DFT results

UWC<sub>2</sub>(001) (No. 62) (5.5 Å film) was studied in r2SCAN, where its mean density of states in a window of roughly ±0.2 eV centred on E<sub>F</sub> equals 0.986 states/eV per atom.
Within r²SCAN+rVV10, a P<sub>Se</sub> center (site 3 of 3) in Mg<sub>3</sub>Zn<sub>5</sub>S<sub>5</sub>Se<sub>3</sub> (No. 6) (1 in 6) is found to have a substitutional energy of 2.36 eV.
An Au<sub>Cu</sub> center in RbCu<sub>4</sub>Se<sub>3</sub> (No. 123) (1 in 16) was studied in PBEsol, where its mean density of states in a window of roughly ±0.4 eV centred on E<sub>F</sub> equals 0.469 states/eV per atom.
Within HSE06, Fe substituting for Ni (site 1 of 2) in CaNi4O8 (R-3m) (1 in 8) (remark: doubtful) is found to have a calculated largest E<sub>g</sub> near the Fermi energy of 0.704 eV.
Within r2SCAN, a V<sub>Hf</sub><sup>×</sup> center in HfN (No. 194) (36-atom cell) is found to have a mean radial shift ⟨Δr⟩ of the defect's first neighbours (negative if inward) of 0.105 Å and a displacement d<sub>max</sub> of the most displaced host atom of 0.108 Å.
Within r2SCAN, a V<sub>P</sub><sup>×</sup> center in ZrFe<sub>4</sub>P<sub>2</sub> (No. 136) (28-atom cell, from the pure elements) is found to have a defect formation energy of 3.32 eV.
A V<sub>Mo</sub><sup>×</sup> center in Ta<sub>4</sub>MoCr (No. 123) (24-atom cell) was studied in PBEsol, where its mean density of states in a window of roughly ±0.4 eV centred on E<sub>F</sub> equals 0.966 states/eV per atom.
SrCu3 (P63/mmc) was studied in PBEsol, where its compression modulus equals 62 GPa.
Within PBEsol, In substituting for Zn in Ba4Au3Zn (Pmm2) (1 in 4) is found to have a mean density of states in a window of roughly ±0.4 eV centred on E<sub>F</sub> of 0.732 states/eV per atom.
Within AM05, a N<sub>O</sub> center (4-fold site) in Y<sub>6</sub>BiO<sub>12</sub> (No. 148) (8.33% N) is found to have a mean density of states in a window of roughly ±0.4 eV centred on E<sub>F</sub> of 0.037 states/eV per atom.
RbMo3Se3 (#176) was studied in HSE06, where its calculated E<sub>gap</sub> equals 0.00 eV.
Within HSE06, a (11-20)-oriented slab of Mn<sub>3</sub>N (about 8 Å thick, with Re for the outermost Mn) is found to have an E<sub>vac</sub> − E<sub>F</sub> of 4.62 eV.
BaAu3Si (I4mm) was studied in PET-OMat-S (machine-learned potential) (remark: without LO-TO splitting), where its maximum zone-center phonon frequency (no LO-TO splitting) equals 280 cm^-1.
BaMg<sub>2</sub>As<sub>2</sub>(100) (No. 139) (17.2 Å film) was studied in r2SCAN, where its electron affinity χ equals 3.14 eV.
Within r2SCAN, a Vac<sub>Ti</sub><sup>×</sup> center (next to 4 C and 2 N) in Ti<sub>3</sub>VC<sub>2</sub>N<sub>2</sub> (No. 123) (32-atom cell, from the pure elements) is found to have a defect formation energy of 5.91 eV.
Within r²SCAN+D3(BJ)-ATM+SOC, Si substituting for P (site 2 of 2) in Al3PSb2 (P3m1) (1 in 8) is found to have a substitutional energy of 1.80 eV.
A (110) film of TiTe4 (about 14 Å thick, with S for the outermost Te) was studied in r2SCAN (remark: doubtful), where its mean density of states in a window of roughly ±0.2 eV centred on E<sub>F</sub> equals 0.264 states/eV per atom.
BaSrS<sub>12</sub> (No. 5) was studied in MACE-MPA-0 (machine-learned potential), where its mean atomic volume equals 28.7 Å³ per atom.
Within HSE06, a Sr<sub>Ba</sub> center (site 3 of 3) in Ba<sub>5</sub>Pd<sub>2</sub>Sn (No. 69) (1 in 20) is found to have a calculated occupied-unoccupied gap of 0.000 eV.
Cl substituting for Br (2-fold site) in TlPbBr3 (Cmcm) (1 in 18) was studied in HSE06, where its calculated largest E<sub>g</sub> near the Fermi energy equals 3.307 eV and its calculated occupied-unoccupied gap equals 3.307 eV.
NiAgBi2 (P-3m1) was studied in PBEsol (remark: without LO-TO splitting), where its maximum zone-center phonon frequency (no LO-TO splitting) equals 177 cm^-1.
Within r²SCAN+D3(BJ)-ATM, a H<sub>O</sub> center (next to 2 Ga and 1 Ta) in wolframite-type GaTaO<sub>4</sub> (1 in 16) is found to have a substitutional energy of 5.70 eV.
Within PBEsol, Mg<sub>4</sub>Pt<sub>2</sub>InAl(11-20) (No. 187) (9.0 Å film) is found to have an E<sub>vac</sub> − E<sub>F</sub> of 4.18 eV.
Mo<sub>2</sub>SSe<sub>2</sub>Te (No. 160) was studied in HSE06, where its calculated largest E<sub>g</sub> near the Fermi energy equals 0.802 eV and its calculated occupied-unoccupied gap equals 0.802 eV.
A V<sub>As</sub><sup>×</sup> center (next to 2 Al and 2 Ga) in Ga<sub>3</sub>AlPAs<sub>3</sub> (No. 7) (32-atom cell) was studied in r2SCAN, where its mean radial shift ⟨Δr⟩ of the defect's first neighbours (negative if inward) equals -0.093 Å and its displacement d<sub>max</sub> of the most displaced host atom equals 0.696 Å.
A V<sub>Cd</sub><sup>×</sup> center in Ca<sub>5</sub>Cu<sub>2</sub>Cd (No. 140) (32-atom cell, from the pure elements) was studied in r2SCAN, where its defect formation energy equals 1.39 eV.
A Ti<sub>Zr</sub> center in ZrWN<sub>2</sub> (No. 187) (1 in 8) was studied in r2SCAN, where its substitutional energy equals -0.24 eV.
Within SevenNet-l3i5 (machine-learned potential), Mg<sub>3</sub>PdIn (No. 12) is found to have a mean atomic volume of 21.1 Å³ per atom.
The (100) surface of Sr4SbTe2Cl (I4/mmm) (16.3 Å film) was studied in HSE06, where its valence band maximum below the vacuum level equals 3.99 eV.
The (110) surface of ZrIrCuAl (F-43m) (8.9 Å film) was studied in r2SCAN, where its average nearest-neighbour interatomic distance equals 2.605 Å, its film thickness (nucleus to nucleus) equals 7.039 Å and its minimum nearest-neighbour distance equals 2.565 Å.
A P<sub>O</sub> center (site 2 of 3) in clinopyroxene MgGeO<sub>3</sub> (No. 15) (1 in 24) was studied in TASK, where its net spin magnetisation per cell equals 0.995 μB and its maximum local spin moment equals 0.388 μB.
ZnWN<sub>2</sub>(11-20) (No. 194) (7.2 Å film) was studied in r2SCAN, where its valence band maximum below the vacuum level equals 3.99 eV.